{"formula": "ordered InAl₀.₇₅Ga₀.₂₅O₃", "sg": "#2", "xc": "PBEsol", "static dielectric constant κ": 26.9}